Computed values

LAK with a full core hole on r2SCAN geometries run on low-density a-InGaZnO4 model with ρ = 5.53 g·cm⁻³, O atom (of a hydroxyl; neighbours Ga at 1.91 Å (which has 4 O), In at 2.08 Å (5 O); H at 0.989 Å; 0.99 Å from the defect) at interstitial H (charge +1; as a hydroxyl; nearest metals Ga at 2.4 Å, Ga at 2.5 Å, In at 2.7 Å, Ga at 2.8 Å and In at 3.5 Å), smeared by 1 eV, energy axis anchored to the peak position measured for ZnO (remark: such values missed their lab check; a learned potential made the glass) finished: onset of the O K-edge absorption (where the cross-section reaches 0.25 Mb) = 533.25 eV, centroid of the O K-edge absorption (over 528 to 548 eV) = 539.59 eV, peak energy of the O K-edge absorption (1st of 2 peaks) = 536.4 eV, peak energy of the O K-edge absorption (2nd of 2 peaks) = 539.3 eV
LAK with a full core hole on r2SCAN geometries run on amorphous InGaO_x (In/Ga = 2/1), O atom (neighbours Ga at 1.81 Å (which has 4 O), In at 2.13 Å (5 O), In at 2.15 Å (7 O); 2.25 Å from the defect) at an O vacancy (charge +2; the missing O was bonded to 2 In and 2 Ga; nearest metals Ga at 2.2 Å, In at 2.6 Å, In at 2.7 Å, Ga at 2.7 Å and Ga at 3.4 Å), smeared by 1 eV, energy axis anchored to the peak position measured for ZnO (remark: such values missed their lab check; a learned potential made the glass) finished: onset of the O K-edge absorption (where the cross-section reaches 0.25 Mb) = 531.81 eV, centroid of the O K-edge absorption (over 528 to 548 eV) = 538.40 eV, peak energy of the O K-edge absorption (1st of 3 peaks) = 533.5 eV, peak energy of the O K-edge absorption (2nd of 3 peaks) = 537.0 eV, peak energy of the O K-edge absorption (3rd of 3 peaks) = 541.5 eV